First-principles data

Q: What does ωB97X-D3(BJ) give for the transition state for the gas-phase ligand-exchange reaction NbF5 + BBr3 → NbBrF4 + BBr2F (on the singlet potential energy surface)?
A: The Nb-F distance (breaking bond) is 1.94 Å, the Nb-F Mayer bond order (breaking bond) is 0.67, the B-Br distance (breaking bond) is 1.99 Å, the B-Br Mayer bond order (breaking bond) is 0.99, the Nb-Br distance (forming bond) is 2.83 Å and the Nb-Br Mayer bond order (forming bond) is 0.47.

Q: What does ωB97X-D3(BJ) give for the protolytic elimination of HF from Nb(OH)F4 + H2O to form Nb(OH)2F3 in the gas phase?
A: The Nb-F distance (reacting bond in the first reactant) is 1.85 Å, the Nb-F Mayer bond order (reacting bond in the first reactant) is 0.94, the Hirshfeld charge on the Nb in the first reactant is 1.13 e, the H-O distance (reacting bond in the second reactant) is 0.96 Å and the H-O Mayer bond order (reacting bond in the second reactant) is 1.00.